Calculated properties

[PBE0-D3(BJ)] gaseous Cd(NEtMe)2: distance from the central Cd to the ligand N atom = 1.999 Å, q(Cd) of the central atom, IAO = 1.28 e, QTAIM atomic charge q(Cd) at the central atom = 1.00 e